Computed values

| crystal | symmetry | case | functional | remark | computed energy gap [eV] |
|---|---|---|---|---|---|
| hexagonal perovskite NiBaO3 | - | under biaxial strain of +1% in the (0001) plane | PBEsol | - | 1.1 |
| LiVPt2 | P4/mmm | - | LDA | - | 0.0 |
| Rb2CrCl2Br2 | I4/mmm | spins ferromagnetic | PBEsol+U+SOC | - | 0.0 |
| In2Os2LaB | P4/mmm, #123 | - | BEEF-vdW | - | 0.0 |
| InSb3S2Te4 | Pm, #6 | under biaxial strain of -1% in the (001) plane | HSE06+D3 | - | 0.6 |
| InAuPd | I4mm, #107 | uniaxial strain ε = -2.25% along [001] | r2SCAN-L | - | 0.0 |
| Zn2MgS3 | P-3m1, #164 | - | HSEsol | - | 1.2 |
| SnGe2SSe2 | Imm2, #44 | - | SOGGA11 | doubtful: it relaxed to a cell whose proportions differ from the given one's by over 8% | 0.0 |
| Pt5Mn3 | P2/m, #10 | under biaxial strain of +0.5% in the (001) plane | PBEsol+DMFT | - | 0.0 |
| TiV2Fe | Immm | - | r2SCAN | - | 0.0 |
| HgSb2SeSCl2 | Cm, #8 | under biaxial strain of -2% in the (100) plane | evGW0@r2SCAN | - | 2.1 |
| scheelite-type ReRbO4 | - | +3% equibiaxial strain in (100), other strain components zero | HSE06 | - | 5.8 |